SiN:H (amorphous, H content 20 at.%, model Si44N62H26), one HF molecule, diffusion bottleneck in a single cell, Si7N7 ring, centred 0.88 Å from the closest atom of the pristine glass, closest contact H···H at 1.09 Å
functional: r²SCAN on r²SCAN+rVV10 geometries
remark: not checked against measurements; the glass is a bond-switching model; for the intact gas, which may also react with the glass
Ea for permeation (highest transition state on the easiest route through the glass vs. the free gas): 2.35 eV
diffusion barrier (highest point on the lowest-barrier path through the glass, relative to the lowest-energy site): 3.12 eV

Ag at the Σ7(321)[-111] symmetric tilt GB in fcc Cu, substituted for Cu, areal solute concentration 1.05 atoms/nm²
functional: LAK + Landauer transport
remark: the same calculation in r2SCAN missed its lab check on pure metals' clean boundaries; may not be converged
added area-specific resistance vs. the undoped boundary: 0 fΩ m²
resistance-area product: 0.162 fΩ m²
mean electron reflection probability: 15.6 %
Landauer conductance per unit area: 0.9634 ×10¹⁵ S/m²

(110)-oriented TiO2/SnO2 superlattice in the rutile structure, alternating 2 and 2 cation planes, zero stress
functional: HSE06 on r²SCAN+rVV10 geometries
remark: not checked against measurements
formation energy from 0.5 rutile TiO2 and 0.5 rutile SnO2: 86.0 meV per formula unit

O_Te in free-standing monolayer GaTe
functional: HSE06
remark: such sites, shapes and spins missed their lab check
total spin magnetisation (q = 0): 0.0 Bohr magnetons
dNN(O–Ga), q = 0: 1.98 Å
net Bader charge of O in the 0 charge state: -1.31 e
total spin magnetisation (q = -1): 1 Bohr magnetons
dNN(O–Ga), q = -1: 1.97 Å
net Bader charge of O in the -1 charge state: -1.31 e

Σ7 (321)[-111] symmetric tilt grain boundary in bcc W
functional: LAK + Landauer transport
remark: the same calculation in r2SCAN missed its lab check
resistance-area product: 1.36 fΩ m²
mean electron reflection probability: 49.7 %
Landauer conductance per unit area: 0.3647 ×10¹⁵ S/m²

amorphous TiO2 with 4.1×10¹⁴ OH/cm², HfCl4 adsorbed on a full inhibitor layer of acetylacetone (enol) (bound by Hacac + OH* → C5H7O2* + H2O; 2.0 per nm²), less one molecule per cell,, lateral cell area: 1.46 nm²
functional: r²SCAN+rVV10
remark: a better pose may have been missed; one patch of a glass that a learned potential made
shortest Cl–H distance between the molecule and the surface (Cl in the molecule, H in the surface): 2.22 Å
nearest-neighbor distance from the molecule's Hf to inhibitor O: 2.30 Å
shortest Hf–O distance between the molecule and the surface (Hf in the molecule, O in the surface): 2.19 Å
Δz of the precursor's Hf from the undisturbed layer's top heavy atom, positive above it: -1.9 Å
Bader net charge of the adsorbate: -0.10 e

indium phosphide (InP) (#216), uniaxial tension along [100] superimposed on a constant hydrostatic pressure of 4 GPa, other stress components relaxed, stress and strain relative to the hydrostatic state
functional: r²SCAN
remark: past the first instability in r2SCAN
true stress at 27.5% tensile strain: 21.6 GPa
true stress at 30% tensile strain: 22.5 GPa
true stress at 32.5% tensile strain: 23.0 GPa
true stress at 35% tensile strain: 22.7 GPa
true stress at 37.5% tensile strain: 21.2 GPa

a-Si3N4 slab terminated by NH2 (4.3 nm⁻²) and NH (4.3 nm⁻²), reaction N-H* + HfCp(OMe)3 → N-Hf(C5H5)(OMe)2* + MeOH (HfCp(OMe)3 = (cyclopentadienyl)trimethoxohafnium), lateral cell area: 1.16 nm²
functional: rev-vdW-DF2//r²SCAN+rVV10
remark: not checked against measurements; its edge-sharing tetrahedra may be unusually reactive; one patch of a glass that a learned potential made; the slab has a lower form
reaction energy with the products still adsorbed, referenced to the separated reactants: -0.38 eV
overall reaction energy, separated reactants to separated products: 0.02 eV
desorption energy of the gaseous by-product: 0.40 eV

oxygen vacancy in amorphous In–Ga–Zn–O (In:Ga:Zn = 1:1:4), EF at CBM, ½O2 as reference state, 156-atom structure no. 6
functional: DD-PBE0
remark: a learned potential made the glass; not checked against measurements
E_f at the most stable site (q = +2): 2.92 eV
E_f at the most stable site (q = 0): 2.82 eV

monoclinic HfO2 (P21/c), interstitial Ag, net spin 1 μB at charge 0 and 0 μB at charge -1
functional: DD-r²SCAN
remark: one charge is never the lowest (negative U)
(-1/0) defect level above the top of the valence band: 5.14 eV
(-1/0) defect level below the bottom of the conduction band: 1.44 eV

α-quartz SiO2(0001) with a geminal silanol density of 9.7 nm⁻², N atom (in C11H25HfN3; bonded to H, 2 C and Hf; donating an H bond to O; N-C 1.47 to 1.48 Å, N-Hf 2.39 Å) of reacted HfCp(NMe2)3 (turned into C11H25HfN3 (with H2 from the slab, on O)), surface coverage 0.70 nm⁻²
functional: r²SCAN ΔSCF on r²SCAN+rVV10 geometries
remark: not checked against measurements; other products may be lower
BE(N 1s) − BE(N 1s of N bound to 2 C and one Hf in gas-phase HfCp(NMe2)3): 3.18 eV
initial-state shift ΔE_init(N 1s) relative to N bonded to 2 C and Hf in a free CpHf(NMe2)3 molecule: 3.28 eV
final-state (relaxation) contribution to the N 1s binding-energy shift vs N bound to 2 C and one Hf in gaseous CpHf(NMe2)3: -0.10 eV

LaB2C2 (P4/mbm), r2SCAN structure
functional: r²SCAN + SOC
Fermi velocity averaged over the Fermi surface: 7.79 ×10⁵ m/s

the aqueous equilibrium [TiF5(H2O)]⁻ + F⁻ ⇌ [TiF6]²⁻ + H2O
functional: ωB97M-V/SMD//B3LYP-D4 with 12 explicit outer waters plus a DLPNO-CCSD(T) correction found without them
remark: the same calculation in ωB97M-V/SMD missed its lab check; the method's mean absolute error on like measurements is 2.3 log units
lg K for complex formation at 25 °C: 3.3

wurtzite AlN (P63mc), Ca on Al's site
functional: DD-RSH-CAM
remark: a lower state may be missing; this method missed its lab check on levels
zero-phonon line for electron capture in charge state 0: 4.70 eV
lattice reorganization energy λ (e⁻ capture, initial q = 0): 0.90 eV
mean phonon energy of the q → q − 1 electron-capture transition with q = 0: 77 meV
Huang–Rhys factor (lower bound) for electron capture in the 0 charge state: 11.7
classical nonradiative multiphonon (NMP) barrier for electron capture in charge state 0: 4.02 eV
photoluminescence peak energy for radiative recombination of a conduction-band electron with the defect in charge state 0: 3.80 eV

bare Mo(110), MoCl5 adsorbed on a full inhibitor layer of butyl(dimethylamino)dimethylsilane (bound by SiMe2(nBu)(NMe2) → SiC8H20N* + ½ H2; 2.0 per nm²), less one molecule per cell,, 1.54 nm² cell
functional: transition-state theory on r²SCAN+rVV10
remark: not checked against measurements; with estimated vibrations
activation energy for molecular desorption from the Arrhenius equation at 400 °C: 6.63 eV
log10(ν_des / s⁻¹) for desorption of the intact molecule at 400 °C: 18.1
log10 of the molecular desorption rate constant in s⁻¹ at 250 °C: -45.9
log10 of the molecular desorption rate constant in s⁻¹ at 400 °C: -31.6
log10 of the molecular desorption rate constant in s⁻¹ at 550 °C: -22.6

the gas-phase dissociative ionization e⁻ + AsO2(OH) → AsO(OH)⁺ + O + 2 e⁻
functional: PBE0-D3(BJ)//ωB97X-D3(BJ)
remark: not checked against measurements
thermodynamic energy threshold E_thr at 0 K: 13.22 eV

single Ru adatom on the Al-terminated surface of the CsCl-type RuAl(100) slab, unreconstructed, termination with the lowest surface energy
functional: RPBE + transition-state theory with r²SCAN vibrations
remark: the same calculation in r2SCAN missed its lab check on pure metals' adatoms; uses lower magnetic states in which it wasn't relaxed
log10 of the single-defect diffusivity in cm² s⁻¹ at 300 °C: -15.3
log10 [δ_sD_s (cm³/s)], 100 °C, stoichiometric compound: -47.2
log10 [δ_sD_s (cm³/s)], 300 °C, stoichiometric compound: -34.1
log10 [δ_sD_s (cm³/s)], 400 °C, stoichiometric compound: -30.5

Pca2_1 ZrO2 (011) slab in vacuum (8 cation layers), polar axis: c, biaxial strain: +1.5%, adsorbates per 39 Å² cell: 1 OH⁻ (positive face) + 1 H⁺ (negative face)
functional: r²SCAN+rVV10
remark: not checked against measurements
average Bader charge on the cations of cation plane 1, counting from the surface with positive polarization charge: 2.63 e
average Bader charge on the cations of cation plane 2, counting from the surface with positive polarization charge: 2.66 e
average Bader charge on the cations of cation plane 3, counting from the surface with positive polarization charge: 2.67 e
average Bader charge on the cations of cation plane 4, counting from the surface with positive polarization charge: 2.67 e
average Bader charge on the cations of cation plane 5, counting from the surface with positive polarization charge: 2.68 e
average Bader charge on the cations of cation plane 6, counting from the surface with positive polarization charge: 2.67 e

isolated neutral O–Hf diatomic system, lowest-energy electronic solution found, vs. two non-interacting atoms
functional: scalar-relativistic PBE0
remark: not checked against measurements
V(r = 0.5 Å): 843.1 eV
V(r = 0.6 Å): 459.4 eV
V(r = 0.7 Å): 253.8 eV

cleavage of the Si(CF3)2–CF3 bond in gas-phase Si(CF3)3
functional: PBE0-D3(BJ)//ωB97X-D3(BJ)
remark: not checked against measurements
0 K bond dissociation energy: 2.38 eV

interstitial C inside the layer in free-standing monolayer 2H-WS2
functional: r²SCAN+rVV10
remark: the same atoms are lower as another defect; not checked against measurements
formation energy when neutral (from graphite): 5.04 eV

the reaction CH3CH2CH2* → CH3CHCH2* + H* on Si-terminated NbSi2(10-12)
functional: optB88-vdW//rev-vdW-DF2
remark: not checked against measurements
ΔrE for separately adsorbed species: 0.26 eV

isolated neutral Tc–W diatomic system, lowest-energy electronic solution found, vs. two non-interacting atoms
functional: scalar-relativistic ωB97M-V
remark: not checked against measurements; lacks spin-orbit coupling, which matters here
V(r = 1.1 Å): 127.3 eV
V(r = 1.2 Å): 74.16 eV
V(r = 1.3 Å): 41.82 eV
V(r = 1.4 Å): 22.17 eV
V(r = 1.5 Å): 10.47 eV
V(r = 1.6 Å): 3.767 eV

O interstitial in amorphous Ga-Zn-O (Ga:Zn = 1:5), EF at the CBM, referenced to ½O2
functional: DD-PBE0
remark: a learned potential made the glass; not checked against measurements, and a related check on crystals missed
formation energy standard deviation among defect sites, charge 0: 0.14 eV
formation energy standard deviation among defect sites, charge -2: 0.20 eV